* Ag4CaP2 (No. 166): MACE-MPA-0 (machine-learned potential) (remark: without LO-TO splitting) highest-frequency Γ mode without LO–TO splitting 208 cm-1
* PbSnMg2S2Se2 (No. 8), uniaxial strain ε = -1% along [001]: r²SCAN (remark: without LO-TO splitting) highest-frequency Γ mode without LO–TO splitting 319 cm-1
* AlB2-type ZrB2 (P6/mmm), -1% biaxial strain in the (10-10) plane: HSE (remark: without LO-TO splitting) highest-frequency Γ mode without LO–TO splitting 830 cm-1
* Al2PtIr (No. 47): GGA-PBEsol (remark: without LO-TO splitting) highest-frequency Γ mode without LO–TO splitting 406 cm-1
* CdPb3Se2Te2 (No. 160), same cell size and shape as Hg3CdSe2Te2: PET-MAD-S 1.6 (machine-learned potential) (remark: without LO-TO splitting) highest-frequency Γ mode without LO–TO splitting 190 cm-1
* 1T-HfSe2 (P-3m1), at 6 GPa: r2SCAN+D3(BJ) (remark: without LO-TO splitting) highest-frequency Γ mode without LO–TO splitting 238 cm-1
* TaYN2O (No. 26): r²SCAN (remark: without LO-TO splitting) highest-frequency Γ mode without LO–TO splitting 933 cm-1
* CuNi2Sb (No. 225): GGA-PBEsol (remark: without LO-TO splitting) highest-frequency Γ mode without LO–TO splitting 218 cm-1
* rocksalt tin arsenide: PET-OMAD-S (machine-learned potential) (remark: without LO-TO splitting) highest-frequency Γ mode without LO–TO splitting 95 cm-1
* B2 AlPd (No. 221): HSEsol (remark: without LO-TO splitting) highest-frequency Γ mode without LO–TO splitting 238 cm-1
* Ga2Se2Te (No. 109), uniaxial strain ε = -0.5% along [001]: r²SCAN (remark: without LO-TO splitting) highest-frequency Γ mode without LO–TO splitting 285 cm-1
* LiClF2 (No. 194): GGA-PBEsol (remark: without LO-TO splitting) highest-frequency Γ mode without LO–TO splitting 612 cm-1
* MoVS2Se2 (No. 187): r2SCAN+rVV10 (remark: without LO-TO splitting) highest-frequency Γ mode without LO–TO splitting 427 cm-1
* ZnHg3SeTe3 (No. 25), +2.4% biaxial strain in (001), no Poisson relaxation: GAM (remark: without LO-TO splitting) highest-frequency Γ mode without LO–TO splitting 133 cm-1
* LiO2Cl (No. 63), at 1 gigapascals: rev-vdW-DF2 (remark: doubtful: the differences between the cells may be largely numerical noise or rounding; without LO-TO splitting) highest-frequency Γ mode without LO–TO splitting 756 cm-1
* AlIn2Sc (No. 119): HSE (remark: without LO-TO splitting) highest-frequency Γ mode without LO–TO splitting 223 cm-1
* InCu5 (No. 12), ε_biax = -3% in the (001) plane: r²SCAN (remark: without LO-TO splitting) highest-frequency Γ mode without LO–TO splitting 243 cm-1
* RbKNb2O6 (R3m): r²SCAN (remark: without LO-TO splitting) highest-frequency Γ mode without LO–TO splitting 883 cm-1
* CeAg2Cd (Fm-3m), on the lattice of CeAg2In: SevenNet-0 (machine-learned potential) (remark: without LO-TO splitting) highest-frequency Γ mode without LO–TO splitting 95 cm-1
* Ge2ZrTiO8 (No. 44): GGA-PBEsol (remark: without LO-TO splitting) highest-frequency Γ mode without LO–TO splitting 816 cm-1
* MgCo (P4/mmm): LDA (remark: without LO-TO splitting) highest-frequency Γ mode without LO–TO splitting 314 cm-1
* C15 Cr2Ti, ε_biax = -3% in the (001) plane: HSEsol (remark: without LO-TO splitting) highest-frequency Γ mode without LO–TO splitting 448 cm-1
* β-gallium(II) sulfide: HSE06+D3(BJ) (remark: without LO-TO splitting) highest-frequency Γ mode without LO–TO splitting 377 cm-1; vs lab value: highest zone-centre phonon 357.6 cm⁻¹ (β, 298 K, A1g mode, Raman)
* SnHgAgCuS4 (No. 82): BEEF-vdW (remark: without LO-TO splitting) highest-frequency Γ mode without LO–TO splitting 307 cm-1
* Ca3AuN (Pm-3m), +2.4% uniaxial strain along [001]: optB88-vdW (remark: without LO-TO splitting) highest-frequency Γ mode without LO–TO splitting 353 cm-1
* YPdAs (P-6m2): optB88-vdW (remark: without LO-TO splitting) highest-frequency Γ mode without LO–TO splitting 231 cm-1
* SbTe3 (P4/mmm): PET-MAD-S 1.6 (machine-learned potential) (remark: without LO-TO splitting) highest-frequency Γ mode without LO–TO splitting 136 cm-1
* MnZr3O (No. 221), uniaxial strain ε = -3% along [110]: HSE (remark: without LO-TO splitting) highest-frequency Γ mode without LO–TO splitting 544 cm-1
* Hg2Cd5S6Se (No. 44), uniaxial strain ε = -1% along [100]: PET-OMat-S (machine-learned potential) (remark: without LO-TO splitting) highest-frequency Γ mode without LO–TO splitting 272 cm-1
* Al2Ga4P5Sb (No. 156): GGA-PBEsol (remark: without LO-TO splitting) highest-frequency Γ mode without LO–TO splitting 435 cm-1
* In2Ba (No. 74), ε_biax = +1.5% in the (001) plane: HSE (remark: without LO-TO splitting) highest-frequency Γ mode without LO–TO splitting 139 cm-1
* Bi2CdCa2 (No. 36), same cell size and shape as Sr2CdBi2: GGA-PBEsol (remark: without LO-TO splitting) highest-frequency Γ mode without LO–TO splitting 179 cm-1